First-principles data

PET-MAD-S 1.6 (machine-learned potential) run on InGa4NAs4 in R3m, (11-20) surface, 7.8 Å film finished: specific surface energy = 0.63 J m-2
DFT-LDA run on PtPdCu6 in P4/mmm finished: DOS within ~0.4 eV of EF = 0.406 states/eV per atom
PBEsol+SOC run on CaCdC2O6 in R-3, no. 148, Ag_{Ca}, substituted fraction x = 1/4 finished: net magnetic moment of the simulation cell (spin only) = 0.993 Bohr magnetons, maximum spin magnetic moment on a single atom = 0.361 Bohr magnetons, magnitude of the largest atomic orbital magnetic moment = 0.080 Bohr magnetons
HSE run on wurtzite-derived Mg2SbN3 in Cmc21 (remark: doubtful) finished: enthalpy of formation = -0.39 eV/atom
HSE run on SrCa8Pd6 in R-3, no. 148, (0001) facet, 12.0 Å thick layer finished: theoretical band gap Eg = 0.00 eV
HSE run on TaNbW6 in P4/mmm, neutral Ta-on-Nb antisite, 32-atom cell, from the pure elements (remark: doubtful: it includes the strain energy of another functional's geometry) finished: formation enthalpy = -0.09 eV
GAM run on Sc4AgCu in P4/mmm, no. 123 finished: DOS within ~0.4 eV of EF = 1.481 states/eV per atom, maximum spin magnetic moment on a single atom = 0.000 Bohr magnetons
DFT-LDA run on V2PdNi in Cmmm finished: DOS within ~0.4 eV of EF = 0.988 states/eV per atom